Relaxed structures from a DFT study of Sc on Si's site next to interstitial F in SiC (P63mc)

They can include metastable forms and reference structures, such as a clean host or a free molecule. Learned potentials proposed many of the starting structures, and made any amorphous part.

A periodic cell (C200FScSi199), relaxed in DD-r2SCAN (15.1% exact exchange):
401
Lattice="15.3472 0 0 -7.6736 13.2911 0 0 0 20.0951" pbc="T T T"
Si -1.531 2.659 -0.001
Si 4.601 2.658 0.004
Si 7.673 2.658 0.007
Si 10.746 2.658 0.005
Si -3.065 5.319 0.004
Si 0 5.317 0
Si 3.065 5.319 0.003
Si 6.137 5.32 0.005
Si 9.21 5.32 0.005
Si -4.602 7.977 -0.001
Si -1.534 7.975 0
Si 1.534 7.974 0
Si 4.601 7.977 -0.001
Si 0 10.629 0.003
Si 3.07 10.63 -0.001
Si -1.537 13.289 0.004
Si 1.536 13.288 0.005
C 0 0 1.878
C 6.136 -0.001 1.885
C -1.531 2.659 1.879
C 1.531 2.659 1.879
C 4.602 2.657 1.885
C 7.673 2.658 1.886
C 10.745 2.657 1.885
C -3.066 5.319 1.883
C 0 5.317 1.883
C 3.066 5.318 1.883
C 6.138 5.319 1.885
C 9.208 5.319 1.885
C -4.602 7.978 1.879
C -1.535 7.975 1.883
C 1.534 7.975 1.884
C 4.601 7.977 1.879
C 7.673 7.98 1.874
C -6.14 10.633 1.878
C -3.071 10.63 1.879
C -0.001 10.629 1.883
C 3.07 10.63 1.879
C 6.139 10.633 1.878
C -4.609 13.289 1.874
C 1.536 13.29 1.885
C 4.608 13.288 1.874
Si 0 1.771 2.508
Si 3.062 1.768 2.501
Si 6.139 1.773 2.51
Si 9.207 1.773 2.51
Si 12.285 1.768 2.5
Si -1.534 4.43 2.512
Si 1.533 4.43 2.512
Si 4.6 4.433 2.506
Si 7.673 4.43 2.51
Si 10.747 4.433 2.505
Si -3.069 7.09 2.512
Si 0 7.089 2.513
Si 3.068 7.09 2.512
Si 6.138 7.097 2.501
Si 9.208 7.097 2.5
Si -4.606 9.748 2.508
Si -1.536 9.746 2.512
Si 1.535 9.746 2.512
Si 4.605 9.748 2.509
Si 7.673 9.749 2.507
Si -6.141 12.404 2.506
Si -3.077 12.401 2.501
Si -0.001 12.4 2.506
Si 3.076 12.401 2.501
Si 6.141 12.404 2.507
C 0 1.77 4.395
C 3.056 1.765 4.382
C 6.137 1.772 4.402
C 9.208 1.772 4.401
C 12.291 1.764 4.38
C -1.535 4.43 4.401
C 1.533 4.43 4.401
C 4.6 4.432 4.39
C 7.673 4.431 4.401
C 10.746 4.433 4.389
C -3.07 7.09 4.401
C -0.001 7.089 4.403
C 3.069 7.09 4.401
C 6.138 7.103 4.382
C 9.208 7.104 4.38
C -4.607 9.748 4.395
C -1.536 9.746 4.401
C 1.535 9.746 4.401
C 4.606 9.748 4.396
C 7.673 9.751 4.395
C -6.143 12.403 4.395
C -3.083 12.398 4.382
C -0.001 12.4 4.39
C 3.081 12.398 4.382
C 6.142 12.403 4.395
Si -1.531 2.656 5.017
Si 1.53 2.656 5.017
Si 4.583 2.652 4.989
Si 7.673 2.658 5.032
Si 10.764 2.651 4.986
Si -3.069 5.317 5.023
Si -0.001 5.316 5.025
Si 3.067 5.317 5.023
Si 6.134 5.336 4.989
Si 9.212 5.338 4.986
Si -4.605 7.98 5.017
Si -1.536 7.975 5.025
Si 1.534 7.975 5.025
Si 4.604 7.979 5.018
Si 7.673 7.982 5.013
Si -6.141 10.633 5.019
Si -3.074 10.63 5.017
Si -0.001 10.631 5.023
Si 3.073 10.631 5.018
Si 6.139 10.634 5.019
Si -7.674 13.29 5.019
Si -4.611 13.287 5.013
Si -1.551 13.277 4.989
Si 1.549 13.277 4.989
Si 4.61 13.287 5.013
C 10.794 2.642 6.846
C 9.22 5.369 6.846
C 4.554 2.644 6.852
C -1.525 2.654 6.9
C 1.523 2.654 6.899
C -3.069 5.317 6.909
C -0.001 5.316 6.908
C 3.067 5.317 6.909
C 6.125 5.365 6.852
C -4.603 7.985 6.9
C -1.536 7.975 6.908
C 1.534 7.975 6.908
C 4.601 7.985 6.9
C 7.673 7.981 6.898
C -3.079 10.626 6.899
C -0.001 10.631 6.909
C 3.077 10.626 6.9
C 6.14 10.634 6.903
C 9.205 10.634 6.902
C -4.611 13.287 6.898
C -1.572 13.255 6.852
C 1.569 13.255 6.852
C 4.609 13.287 6.898
C 7.673 13.289 6.902
C 7.672 2.658 6.951
Si 9.361 3.633 7.446
Si 7.672 0.715 7.454
Si 1.53 0.884 7.532
Si 4.596 0.882 7.516
Si 10.748 0.883 7.515
Si 13.815 0.884 7.533
Si -0.001 3.542 7.535
Si 3.044 3.542 7.536
Si 12.3 3.541 7.537
Si 5.99 3.629 7.454
Si -1.534 6.203 7.538
Si 1.532 6.203 7.538
Si 4.594 6.224 7.537
Si 7.673 6.209 7.515
Si 10.751 6.224 7.537
Si -3.072 8.862 7.535
Si -0.001 8.858 7.538
Si 3.071 8.862 7.536
Si 6.138 8.864 7.533
Si 9.208 8.864 7.533
Si -4.608 11.516 7.532
Si -1.55 11.498 7.536
Si 1.548 11.499 7.537
Si 4.606 11.517 7.533
Si 7.673 11.519 7.533
Sc 7.676 2.66 9.148
C 7.671 0.587 9.282
C 5.878 3.692 9.282
C 9.484 3.704 9.256
C 1.53 0.883 9.423
C 4.606 0.887 9.409
C 10.737 0.889 9.409
C 13.814 0.883 9.424
C 0 3.544 9.425
C 3.019 3.538 9.428
C 12.328 3.538 9.43
C -1.532 6.204 9.428
C 1.531 6.204 9.427
C 4.586 6.246 9.43
C 7.673 6.196 9.409
C 10.762 6.25 9.43
C -3.07 8.861 9.425
C -0.001 8.857 9.427
C 3.069 8.861 9.425
C 6.139 8.864 9.424
C 9.206 8.864 9.424
C -4.609 11.517 9.423
C -1.565 11.479 9.428
C 1.563 11.481 9.43
C 4.607 11.518 9.424
C 7.673 11.519 9.424
Si 3.069 0 10.039
Si 12.274 0.002 10.04
Si -1.517 2.656 10.048
Si 1.516 2.656 10.047
Si 4.573 2.673 10.023
Si 10.77 2.676 10.021
Si -3.068 5.318 10.042
Si -0.001 5.315 10.046
Si 3.066 5.317 10.042
Si 6.112 5.331 10.027
Si 9.237 5.332 10.022
Si -4.598 7.992 10.048
Si -1.536 7.975 10.046
Si 1.535 7.975 10.046
Si 4.597 7.991 10.048
Si 7.673 7.971 10.04
Si -3.081 10.618 10.047
Si -0.001 10.63 10.042
Si 3.079 10.619 10.048
Si 6.141 10.634 10.045
Si 9.204 10.634 10.044
Si -1.538 13.258 10.023
Si 1.534 13.261 10.027
Si 7.672 13.288 10.044
F 7.81 2.738 11.002
C -0.001 0 11.931
C 3.071 0.001 11.928
C 6.144 0.009 11.93
C 9.201 0.013 11.937
C 12.274 0.002 11.93
C -1.533 2.656 11.935
C 1.531 2.656 11.934
C 4.614 2.659 11.93
C 10.724 2.657 11.935
C -0.001 5.316 11.932
C 3.072 5.314 11.933
C 6.146 5.304 11.937
C 9.198 5.301 11.935
C 12.272 5.314 11.933
C -4.605 7.977 11.935
C -1.536 7.975 11.932
C 1.535 7.975 11.932
C 4.604 7.978 11.935
C 7.673 7.971 11.93
C -6.14 10.633 11.931
C -3.073 10.631 11.934
C -0.001 10.637 11.933
C 3.071 10.631 11.935
C 6.138 10.633 11.931
C 7.678 2.661 12.405
Si -0.001 1.77 12.564
Si 3.066 1.774 12.557
Si 12.277 1.775 12.558
Si -1.537 4.43 12.559
Si 1.535 4.43 12.559
Si 4.606 4.429 12.568
Si 10.738 4.428 12.57
Si -3.071 7.087 12.559
Si -0.001 7.088 12.558
Si 3.069 7.088 12.559
Si 6.135 7.089 12.559
Si 9.21 7.087 12.558
Si -4.607 9.747 12.564
Si -1.535 9.747 12.559
Si 1.534 9.747 12.559
Si 4.605 9.748 12.564
Si 7.673 9.746 12.557
Si -6.139 12.405 12.557
Si -3.07 12.402 12.557
Si 0 12.408 12.568
Si 3.067 12.402 12.559
Si 6.137 12.406 12.557
Si 6.076 1.736 12.665
Si 9.274 1.731 12.701
Si 7.671 4.509 12.701
C 0 7.089 14.449
C 7.674 9.747 14.449
C -6.138 12.406 14.449
C 6.138 12.406 14.449
C 0.001 1.772 14.453
C 3.07 1.774 14.452
C 6.122 1.763 14.529
C 12.28 1.774 14.454
C -1.535 4.431 14.451
C 1.535 4.431 14.451
C 4.608 4.43 14.465
C 10.739 4.428 14.467
C -3.07 7.088 14.451
C 3.069 7.088 14.451
C 6.137 7.09 14.455
C 9.211 7.09 14.454
C -4.604 9.748 14.453
C -1.534 9.747 14.451
C 1.534 9.747 14.451
C 4.605 9.747 14.454
C -3.068 12.405 14.452
C 0.001 12.409 14.465
C 3.069 12.403 14.455
C 9.237 1.756 14.553
C 7.673 4.464 14.553
Si 0 0 15.07
Si 3.07 0 15.071
Si 12.279 0 15.072
Si -1.532 2.659 15.072
Si 1.534 2.659 15.072
Si 4.591 2.663 15.104
Si 7.677 2.66 15.131
Si 10.763 2.662 15.113
Si -3.068 5.318 15.076
Si 0 5.317 15.07
Si 3.068 5.318 15.075
Si 6.126 5.332 15.113
Si 9.222 5.332 15.113
Si -4.602 7.977 15.072
Si -1.534 7.975 15.07
Si 1.534 7.974 15.07
Si 4.602 7.977 15.073
Si 7.674 7.976 15.072
Si -6.139 10.634 15.07
Si -3.069 10.632 15.072
Si 0 10.631 15.075
Si 3.07 10.63 15.073
Si 6.139 10.633 15.07
Si -1.538 13.278 15.104
Si 1.542 13.272 15.113
C 0 0 16.953
C 3.07 0.001 16.955
C 12.278 0 16.957
C -1.534 2.66 16.957
C 1.535 2.66 16.956
C 4.598 2.662 16.979
C 7.674 2.659 16.996
C 10.753 2.663 16.985
C -3.067 5.318 16.961
C 0 5.317 16.955
C 3.067 5.318 16.96
C 6.13 5.323 16.985
C 9.217 5.323 16.985
C -4.603 7.975 16.957
C -1.534 7.975 16.955
C 1.534 7.975 16.955
C 4.602 7.975 16.957
C 7.674 7.975 16.957
C -6.139 10.634 16.953
C -3.068 10.633 16.956
C 0 10.631 16.96
C 3.069 10.632 16.957
C 6.139 10.633 16.954
C -1.535 13.284 16.979
C 1.536 13.281 16.985
Si 1.534 0.887 17.582
Si 4.602 0.885 17.594
Si 7.674 0.88 17.606
Si 10.746 0.884 17.597
Si 13.814 0.887 17.583
Si 0.001 3.546 17.583
Si 3.064 3.548 17.594
Si 6.133 3.548 17.606
Si 9.215 3.548 17.607
Si 12.285 3.549 17.597
Si -1.533 6.204 17.585
Si 1.533 6.204 17.585
Si 4.597 6.207 17.597
Si 7.674 6.207 17.597
Si 10.751 6.207 17.597
Si -3.068 8.861 17.583
Si 0 8.859 17.585
Si 3.068 8.86 17.584
Si 6.138 8.862 17.583
Si 9.209 8.862 17.583
Si -4.604 11.518 17.582
Si -1.535 11.513 17.594
Si 1.535 11.511 17.597
Si 4.604 11.518 17.583
Si 7.674 11.519 17.582
C 1.534 0.887 19.47
C 4.603 0.886 19.479
C 7.673 0.884 19.488
C 10.745 0.885 19.481
C 13.813 0.887 19.471
C 0 3.546 19.471
C 3.067 3.547 19.48
C 6.137 3.546 19.488
C 9.21 3.546 19.489
C 12.282 3.547 19.482
C -1.533 6.204 19.474
C 1.533 6.204 19.474
C 4.6 6.205 19.482
C 7.673 6.205 19.481
C 10.747 6.205 19.482
C -3.068 8.86 19.471
C 0 8.859 19.474
C 3.068 8.86 19.472
C 6.137 8.861 19.471
C 9.209 8.861 19.471
C -4.604 11.518 19.47
C -1.534 11.516 19.48
C 1.534 11.515 19.482
C 4.604 11.518 19.471
C 7.673 11.519 19.471
Si 0 0 20.091
Si 1.532 2.659 20.093
Si 7.673 7.979 20.091
Si -6.139 10.633 20.091
Si -3.07 10.63 20.093
Si 6.139 10.633 20.091
Si -4.607 13.29 20.09
Si 4.607 13.289 20.091

A periodic cell (C200FScSi199, charge -2), relaxed in DD-r2SCAN (15.1% exact exchange):
401
Lattice="15.3472 0 0 -7.6736 13.2911 0 0 0 20.0951" pbc="T T T"
Si 0.001 0.004 0
Si 12.28 0.003 0
Si -1.533 2.659 0
Si 1.536 2.658 0.002
Si 10.745 2.66 -0.001
Si -3.068 5.316 -0.001
Si 0 5.315 0
Si 3.067 5.314 0
Si 6.142 5.313 0.004
Si 9.212 5.315 -0.001
Si -4.601 7.972 -0.001
Si -1.535 7.972 -0.001
Si 1.533 7.972 -0.001
Si 4.604 7.973 0.003
Si 7.676 7.974 0.003
Si -6.134 10.632 0.004
Si 3.067 10.634 0.003
Si 6.14 10.634 0.003
Si -1.514 13.279 0.008
C 4.591 2.717 1.829
C -4.661 13.274 1.829
C 9.241 0.008 1.863
C 12.283 0.002 1.879
C 15.334 0.002 1.88
C -1.534 2.659 1.882
C 1.532 2.66 1.882
C 7.692 2.676 1.861
C 10.749 2.661 1.88
C -3.067 5.315 1.881
C -0.001 5.316 1.882
C 3.061 5.327 1.88
C 6.146 5.325 1.886
C 9.216 5.321 1.878
C -1.535 7.968 1.88
C 1.536 7.969 1.879
C 4.603 7.976 1.885
C 7.674 7.974 1.884
C 10.743 7.966 1.878
C -3.075 10.608 1.861
C 0.009 10.601 1.862
C 3.07 10.633 1.885
C 6.138 10.633 1.885
C 9.204 10.623 1.886
C -1.452 13.243 1.851
Si 0.004 1.775 2.513
Si 3.085 1.763 2.524
Si 6.128 1.812 2.522
Si 9.204 1.778 2.508
Si 12.279 1.774 2.511
Si -1.533 4.43 2.511
Si 1.535 4.426 2.513
Si 4.6 4.443 2.505
Si 7.684 4.432 2.518
Si 10.745 4.431 2.511
Si -3.069 7.086 2.511
Si -0.001 7.087 2.511
Si 3.065 7.089 2.513
Si 6.141 7.09 2.514
Si 9.212 7.086 2.513
Si -4.601 9.737 2.518
Si -1.542 9.748 2.508
Si 1.534 9.737 2.514
Si 4.602 9.748 2.514
Si 7.673 9.745 2.514
Si -6.152 12.402 2.505
Si -3.11 12.395 2.522
Si 0.056 12.373 2.486
Si 3.078 12.411 2.514
Si 6.137 12.409 2.513
F 4.72 0.819 3.299
C 0.174 12.305 4.318
C -0.013 1.776 4.407
C 3.02 1.801 4.446
C 9.222 1.783 4.402
C 12.282 1.776 4.403
C 6.217 2.106 4.363
C -1.534 4.43 4.403
C 1.525 4.44 4.407
C 10.751 4.435 4.404
C 4.579 4.488 4.4
C 7.719 4.503 4.408
C -3.069 7.08 4.404
C -0.001 7.084 4.403
C 3.064 7.097 4.403
C 6.137 7.1 4.403
C 9.207 7.09 4.403
C -4.644 9.671 4.407
C -1.537 9.73 4.402
C 1.546 9.716 4.404
C 4.602 9.748 4.403
C 7.662 9.743 4.403
C -3.32 12.171 4.363
C -6.201 12.398 4.4
C 3.102 12.411 4.404
C 6.129 12.406 4.403
Sc 6.069 0.04 4.866
Si 12.283 0.002 5.023
Si 15.326 0 5.023
Si 1.515 2.67 5.045
Si 4.615 2.718 5.022
Si 7.72 2.741 5.04
Si 10.747 2.659 5.021
Si 13.81 2.659 5.023
Si -3.065 5.314 5.023
Si -0.002 5.318 5.023
Si 3.059 5.335 5.023
Si 6.144 5.327 5.015
Si 9.226 5.342 5.027
Si 10.73 7.947 5.027
Si -1.534 7.971 5.021
Si 1.536 7.969 5.023
Si 4.6 7.978 5.02
Si 7.673 7.975 5.02
Si -3.118 10.551 5.04
Si 0.014 10.627 5.006
Si 3.065 10.635 5.016
Si 6.134 10.635 5.02
Si 9.202 10.624 5.015
Si -4.651 13.252 5.021
Si 1.547 13.282 5.006
C 9.206 0.004 6.905
C 12.277 0.004 6.911
C 15.339 0.003 6.913
C -1.537 2.661 6.913
C 1.521 2.666 6.93
C 4.601 2.672 6.921
C 7.691 2.676 6.93
C 10.745 2.662 6.911
C -3.068 5.316 6.913
C -0.003 5.317 6.913
C 3.063 5.323 6.913
C 6.139 5.321 6.908
C 9.216 5.322 6.917
C -1.537 7.971 6.911
C 1.531 7.974 6.911
C 4.601 7.977 6.908
C 7.673 7.975 6.909
C 10.742 7.965 6.917
C -3.076 10.61 6.93
C -0.004 10.633 6.905
C 3.066 10.635 6.906
C 6.135 10.634 6.908
C 9.205 10.63 6.908
C -4.617 13.287 6.921
C 6.13 0.005 7.044
Si 1.532 0.886 7.539
Si 4.606 0.885 7.546
Si 7.659 0.886 7.539
Si 10.735 0.886 7.532
Si 13.809 0.888 7.538
Si -0.005 3.547 7.545
Si 3.068 3.547 7.539
Si 6.142 3.545 7.537
Si 9.213 3.549 7.547
Si 12.277 3.544 7.537
Si -1.535 6.204 7.537
Si 1.531 6.205 7.538
Si 4.603 6.203 7.532
Si 7.675 6.202 7.534
Si 10.745 6.202 7.544
Si -3.072 8.855 7.547
Si -0.004 8.867 7.532
Si 3.065 8.864 7.531
Si 6.137 8.862 7.532
Si 9.209 8.86 7.534
Si -4.603 11.517 7.536
Si -1.542 11.532 7.539
Si 1.525 11.525 7.528
Si 4.599 11.521 7.531
Si 7.673 11.52 7.532
C 1.527 0.888 9.434
C 4.585 0.897 9.448
C 7.685 0.897 9.444
C 10.743 0.888 9.428
C 13.81 0.888 9.431
C -0.006 3.548 9.436
C 3.064 3.55 9.434
C 6.139 3.546 9.434
C 12.277 3.545 9.431
C 9.214 3.55 9.438
C -1.536 6.202 9.431
C 1.532 6.204 9.431
C 4.603 6.204 9.427
C 7.674 6.203 9.429
C 10.744 6.202 9.435
C -3.072 8.853 9.438
C -0.002 8.86 9.428
C 3.067 8.862 9.426
C 6.138 8.862 9.425
C 9.208 8.86 9.429
C -4.606 11.518 9.434
C -1.538 11.504 9.444
C 1.531 11.521 9.427
C 4.602 11.52 9.426
C 7.672 11.519 9.427
Si 6.136 0.002 10.03
Si 9.206 0.004 10.048
Si 12.275 0.002 10.045
Si 15.345 0.001 10.047
Si 1.532 2.66 10.048
Si 10.743 2.659 10.049
Si 13.81 2.659 10.05
Si -3.069 5.316 10.049
Si -0.002 5.318 10.05
Si 3.067 5.318 10.047
Si 6.138 5.316 10.046
Si -1.535 7.974 10.049
Si 1.532 7.977 10.045
Si 4.602 7.976 10.043
Si 7.673 7.975 10.045
Si -6.139 10.634 10.046
Si -0.005 10.633 10.048
Si 3.064 10.636 10.043
Si 6.137 10.634 10.043
Si 3.065 0.003 10.052
Si 4.599 2.661 10.052
Si 7.676 2.66 10.051
Si 9.209 5.318 10.05
Si 10.742 7.973 10.05
Si -3.07 10.63 10.051
C 3.065 -0.001 11.938
C 6.137 0.001 11.928
C 9.21 -0.001 11.935
C 12.276 0 11.932
C 15.345 -0.001 11.933
C -1.536 2.658 11.934
C 1.533 2.659 11.934
C 4.603 2.663 11.938
C 7.673 2.662 11.937
C 10.743 2.658 11.934
C -3.07 5.317 11.934
C -0.001 5.318 11.934
C 3.069 5.319 11.933
C 6.138 5.319 11.933
C 9.207 5.319 11.935
C -1.535 7.974 11.935
C 1.534 7.976 11.932
C 4.603 7.976 11.93
C 7.672 7.976 11.931
C 10.74 7.975 11.935
C -3.073 10.631 11.937
C 0.001 10.632 11.935
C 3.069 10.633 11.93
C 6.137 10.633 11.93
C 9.205 10.633 11.933
Si -0.001 1.772 12.559
Si 3.069 1.772 12.561
Si 6.138 1.772 12.558
Si 9.207 1.772 12.56
Si 12.277 1.771 12.56
Si -1.535 4.431 12.561
Si 1.535 4.431 12.559
Si 4.604 4.432 12.562
Si 7.672 4.432 12.561
Si 10.742 4.431 12.56
Si -3.07 7.089 12.56
Si 0 7.09 12.56
Si 3.069 7.09 12.558
Si 6.137 7.09 12.559
Si 9.206 7.09 12.561
Si -4.606 9.748 12.561
Si -1.535 9.748 12.56
Si 1.534 9.748 12.56
Si 4.603 9.748 12.558
Si 7.672 9.747 12.559
Si -6.14 12.405 12.562
Si -3.069 12.406 12.558
Si -0.003 12.407 12.557
Si 3.068 12.405 12.56
Si 6.137 12.405 12.558
C -0.001 1.772 14.448
C 3.069 1.773 14.45
C 6.139 1.772 14.449
C 9.209 1.772 14.449
C 12.278 1.771 14.449
C -1.535 4.431 14.45
C 1.535 4.432 14.448
C 7.673 4.433 14.45
C 10.743 4.431 14.449
C -3.07 7.089 14.449
C 0.001 7.089 14.449
C 3.07 7.09 14.448
C 6.138 7.09 14.449
C 9.206 7.09 14.45
C -4.606 9.747 14.45
C -1.535 9.746 14.449
C 1.536 9.747 14.449
C 4.604 9.747 14.449
C 7.672 9.747 14.449
C -3.07 12.405 14.449
C 0 12.405 14.448
C 3.07 12.404 14.449
C 6.138 12.404 14.448
C 4.604 4.432 14.451
C -6.14 12.404 14.451
Si 3.07 0 15.072
Si 6.139 0 15.071
Si 9.208 0 15.069
Si 12.278 -0.001 15.07
Si 15.346 -0.001 15.07
Si -1.535 2.658 15.071
Si 1.534 2.659 15.068
Si 4.604 2.658 15.072
Si 7.673 2.659 15.069
Si 10.743 2.658 15.069
Si -3.07 5.317 15.071
Si 0.001 5.317 15.071
Si 3.07 5.318 15.07
Si 6.138 5.318 15.071
Si 9.207 5.318 15.071
Si -4.606 7.975 15.071
Si -1.535 7.975 15.069
Si 1.536 7.975 15.07
Si 4.604 7.975 15.072
Si 7.672 7.975 15.072
Si -3.07 10.633 15.069
Si 0 10.633 15.069
Si 3.07 10.633 15.071
Si 6.138 10.633 15.072
Si 9.207 10.633 15.071
C 9.211 0 16.949
C 15.345 -0.001 16.95
C 1.532 2.66 16.945
C 7.676 2.66 16.947
C 10.745 2.659 16.949
C 3.07 5.319 16.95
C -1.534 7.973 16.949
C -3.07 10.63 16.947
C 0.002 10.631 16.949
C 3.07 0 16.952
C 6.141 -0.001 16.95
C 12.279 -0.001 16.951
C -1.534 2.658 16.952
C 4.604 2.658 16.952
C -3.069 5.316 16.952
C 0 5.316 16.952
C 6.139 5.319 16.951
C 9.209 5.318 16.951
C 1.536 7.974 16.951
C 4.604 7.975 16.955
C 7.673 7.975 16.954
C 10.742 7.974 16.951
C 3.07 10.632 16.953
C 6.139 10.633 16.955
C 9.206 10.631 16.952
Si 1.533 0.889 17.578
Si 4.607 0.884 17.591
Si 7.676 0.888 17.581
Si 10.745 0.887 17.58
Si 13.813 0.886 17.583
Si 0.001 3.544 17.583
Si 3.066 3.545 17.578
Si 6.141 3.545 17.581
Si 9.21 3.545 17.58
Si 12.279 3.544 17.583
Si -1.534 6.202 17.583
Si 1.535 6.202 17.583
Si 4.605 6.202 17.586
Si 7.674 6.202 17.585
Si 10.744 6.202 17.583
Si -3.069 8.859 17.58
Si 0 8.858 17.58
Si 3.069 8.861 17.585
Si 6.139 8.861 17.586
Si 9.209 8.861 17.585
Si -4.604 11.516 17.581
Si -1.535 11.516 17.581
Si 1.535 11.519 17.583
Si 4.604 11.519 17.586
Si 7.675 11.519 17.586
C 1.527 0.891 19.455
C 4.61 0.883 19.474
C 7.684 0.891 19.458
C 10.751 0.89 19.463
C 13.813 0.887 19.469
C -0.001 3.545 19.469
C 3.061 3.549 19.455
C 6.145 3.549 19.46
C 9.216 3.548 19.462
C 12.28 3.545 19.469
C -1.534 6.2 19.469
C 1.534 6.202 19.468
C 4.605 6.202 19.473
C 7.676 6.203 19.472
C 10.746 6.201 19.468
C -3.069 8.853 19.462
C 0.001 8.852 19.463
C 3.069 8.86 19.473
C 6.139 8.861 19.474
C 9.209 8.859 19.472
C -4.605 11.512 19.46
C -1.534 11.508 19.458
C 1.536 11.519 19.469
C 4.604 11.519 19.473
C 7.674 11.519 19.474
Si 9.216 0.007 20.089
Si 4.601 2.67 20.083
Si 7.68 2.662 20.093
Si -3.069 10.626 20.093
Si -0.002 10.624 20.089
Si -4.616 13.289 20.083
